We ran r²SCAN on K$_2$AuBi (Cmcm) (temperature: 600, doping: 19) and found that its m*$_{cond}$ (10¹⁹ electrons/cm³, 600 K) is 0.40 m_0, its complexity factor at 600 K under 10¹⁹ cm⁻³ electron doping is 1.6, its n-type PF_max (best axis, 600 K, τ = 10 fs) is 66.9 μW/(cm K²), its conductivity effective mass m*$_c$ for 10¹⁹ cm⁻³ p-type doping at 600 K is 1.76 m_0, its N$_v$*K* for 10¹⁹ holes/cm³ at T = 600 K is 2.6 and its best-axis power factor S²σ at optimal hole doping at 600 K for a relaxation time of 10 fs is 68.3 μW/(cm K²).